polar o-phase (Pca21) Hf$_{0.5}$Zr$_{0.5}$O$_2$ (111) layer between two grounded Ir (111) contacts, 6 cation planes thick, ordered alloy, fcc Ir strained to fit the film, abrupt single-domain model, polarization counted from cubic fluorite, with 1/2 O removed and 1/2 F added for each outermost cation at its top interface, polarized away from the top interface, at the interface that the polarization points away from by r²SCAN+rVV10 (remark: not checked against measurements) -> greatest height of the film's O beyond its outermost cations 0.80 Å
shorted metal-ferroelectric-metal structure of Pca2_1 Hf$_{0.5}$Zr$_{0.5}$O$_2$(001) with Ta-terminated TaN(111) as top and bottom electrodes, 8 cation planes thick, ordered alloy, rock-salt TaN strained to fit the film, abrupt single-domain model, polarization counted from cubic fluorite, with 1/2 O removed and 1/2 F added for each outermost cation at its top interface, polarized away from the top interface, at the interface that the polarization points away from by r²SCAN+rVV10 (remark: not checked against measurements) -> greatest height of the film's O beyond its outermost cations 1.68 Å